DFT results

With DFT (r2SCAN), we obtain for YCuSb$_2$ in P4/nmm (remark: another defect is cheaper) an energy of the cheapest swap of two unlike atoms of 3.08 eV.

Calculations on Y$_3$Ni$_6$Cu$_2$ in Im$\bar{3}$m with DFT (r2SCAN) yield a magnetic moment of 0.00 μB/atom.

With DFT (r2SCAN), we obtain for the (110) surface plane of inverse spinel magnesium aluminate in P4$_1$22 a surface energy of 1.46 J/m2. In the lab, MgAl2O4 (spinel, Fd-3m) shows a mean surface energy of 1.8 J/m² (surface enthalpy, average over faces, derived indirectly, oxide melt solution calorimetry).

Calculations on Sb$_3$TeS$_6$ in P2$_1$/m with r²SCAN+rVV10 yield a calculated band gap of 0.00 eV.